- YBS$_3$O$_{12}$ (C2/c): r²SCAN hole mass (along c) 13 m_e, hole mass (along b) 42 m_e
- MgPu$_2$I$_6$ (C2/m): r2SCAN+rVV10 hole mass (along b) 5.6 m_e, hole mass (at 3° from a) 17 m_e
- Fr$_3$Na(O$_2$)$_4$ (I$\bar{4}$2m): r²SCAN hole mass (in the ab plane) 47 m_e
- NaMgP (P4/nmm): r²SCAN hole mass (in the ab plane) 0.98 m_e, hole mass (along c) 2.6 m_e
- CsLi$_6$IrO$_6$ (R$\bar{3}$m): r²SCAN hole mass (in the ab plane) 9.6 m_e, hole mass (along c) 14 m_e
- SrB$_2$O$_4$ (P2$_1$/c): r²SCAN hole mass (along [10−1]) 6.4 m_e, hole mass (along b) 9.2 m_e, hole mass (at 5° from [101]) 11 m_e
- Rb$_2$SnTe$_2$S (P$\bar{1}$): r2SCAN+rVV10 hole mass (at 4° from a) 1.1 m_e, hole mass (at 21° from the normal to the ab plane) 2.9 m_e, hole mass (at 14° from the normal to the ac plane) 6.1 m_e
- Rb3LiCr2Br9 (P-3m1): r2SCAN+U+rVV10 hole mass (in the ab plane) 1.6 m_e, hole mass (along c) 2.7 m_e
- PbTiF$_5$ (C2/c): r2SCAN+U hole mass (along b) 5.4 m_e, hole mass (along c) 17 m_e
- Sr$_2$GeS$_4$ (Pnma): r2SCAN+rVV10 hole mass (along b) 0.38 m_e, hole mass (along c) 2.5 m_e, hole mass (along a) 5.8 m_e
- Li2UZrO6 (R3): r²SCAN hole mass (in the ab plane) 2.6 m_e, hole mass (along c) 2.6 m_e
- LiAg$_2$MnCl$_6$ (P1): r2SCAN+U hole mass (at 8° from [1−10]) 1.9 m_e, hole mass (at 8° from [110]) 10 m_e, hole mass (at 3° from the normal to the ab plane) 18 m_e